First-principles data

Li5YF8 (space group I-4m2, No. 119)
functional: hybrid DFT (HSE06)
remark: without LO-TO splitting
maximum zone-center phonon frequency (no LO-TO splitting): 553 1/cm

AuK2Br2Cl2 (space group Cmmm, No. 65), -1% biaxial strain in the (001) plane
functional: DFT (PBEsol)
remark: without LO-TO splitting
maximum zone-center phonon frequency (no LO-TO splitting): 270 1/cm

BaLaCuSe3 (space group Cmcm)
functional: DFT (PBEsol)
remark: without LO-TO splitting
maximum zone-center phonon frequency (no LO-TO splitting): 187 1/cm

Zr4GaSnN2 (space group P-6m2)
functional: MACE-MPA-0 (machine-learned potential)
remark: without LO-TO splitting
maximum zone-center phonon frequency (no LO-TO splitting): 422 1/cm

Cu4Si (space group I4/m, No. 87), +1.5% uniaxial strain along [001]
functional: DFT (PBEsol)
remark: without LO-TO splitting
maximum zone-center phonon frequency (no LO-TO splitting): 281 1/cm

InVO2 (space group R-3m, No. 166)
functional: DFT (r2SCAN)
remark: doubtful: the cells may be in different spin or electronic states, so their differences needn't come from the stated change; without LO-TO splitting
maximum zone-center phonon frequency (no LO-TO splitting): 502 1/cm

scheelite-type TcRbO4
functional: DFT (PBEsol)
remark: without LO-TO splitting
maximum zone-center phonon frequency (no LO-TO splitting): 923 1/cm

ScInAlN3 (space group P3m1), -1.5% uniaxial strain along [1-100]
functional: DFT (r2SCAN)
remark: without LO-TO splitting
maximum zone-center phonon frequency (no LO-TO splitting): 691 1/cm

AuGeP (space group P3m1, No. 156)
functional: PET-OMat-S (machine-learned potential)
remark: without LO-TO splitting
maximum zone-center phonon frequency (no LO-TO splitting): 193 1/cm

BaPb2O3 (space group Immm)
functional: hybrid DFT (HSE06)
remark: without LO-TO splitting
maximum zone-center phonon frequency (no LO-TO splitting): 309 1/cm

PtPdSc2Ca (space group Cmcm, No. 63)
functional: DFT (r2SCAN)
remark: without LO-TO splitting
maximum zone-center phonon frequency (no LO-TO splitting): 303 1/cm

ZnAuNi2 (space group Cmmm, No. 65)
functional: DFT (PBEsol)
remark: without LO-TO splitting
maximum zone-center phonon frequency (no LO-TO splitting): 267 1/cm

Se2S (space group C2, No. 5), -0.5% biaxial strain in the (010) plane
functional: HSE06+D3
remark: without LO-TO splitting
maximum zone-center phonon frequency (no LO-TO splitting): 374 1/cm

Ag2Pd (space group P-3m1, No. 164)
functional: SevenNet-0 (machine-learned potential)
remark: without LO-TO splitting
maximum zone-center phonon frequency (no LO-TO splitting): 148 1/cm

PtCuRu2O8 (space group Immm, No. 71)
functional: PET-OMat-S (machine-learned potential)
remark: without LO-TO splitting
maximum zone-center phonon frequency (no LO-TO splitting): 700 1/cm

InIr7 (space group Fm-3m, No. 225)
functional: DFT (r2SCAN)
remark: without LO-TO splitting
maximum zone-center phonon frequency (no LO-TO splitting): 231 1/cm